According to r2SCAN+rVV10, the monoclinic MoTe$_{2}$(001)/PtS$_{2}$(0001) interface has a shortest interatomic distance across the interface of 3.54 Å and an interfacial dipole energy of -0.386 eV. According to r2SCAN+rVV10, the cubic GeTe(110)/Ge(100) interface, fit 4 has a shortest interatomic distance across the interface of 2.52 Å and an interfacial dipole energy of -0.0707 eV. At the r2SCAN+rVV10 level, the Ag(110)/Sr$_{3}$BiN(110) interface shows a shortest interatomic distance across the interface of 2.38 Å and an interfacial dipole energy of 2.41 eV. At the r2SCAN+rVV10 level, I4/mmm K2HgO2(001) on Fd-3m Ge(100) shows a shortest interatomic distance across the interface of 1.83 Å and an interfacial dipole energy of -2.48 eV. According to r2SCAN+rVV10, the FeNi$_{3}$(100)/t-ZrO$_{2}$(100) interface, fit 3 has a shortest interatomic distance across the interface of 2.02 Å and an interfacial dipole energy of 1.65 eV. At the r2SCAN+rVV10 level, the Au(100)/CsHgF$_{3}$(100) interface shows a shortest interatomic distance across the interface of 2.72 Å and an interfacial dipole energy of -0.390 eV. At the r2SCAN+rVV10 level, the Ti$_{5}$Te$_{4}$(110)/Ba$_{2}$ZrO$_{4}$(110) interface shows a shortest interatomic distance across the interface of 1.96 Å and an interfacial dipole energy of 1.91 eV. According to r2SCAN+rVV10, I4/mcm Ta2Si(112) on P42/nmc ZrO2(100), fit 2 has a shortest interatomic distance across the interface of 1.86 Å and an interfacial dipole energy of 1.22 eV.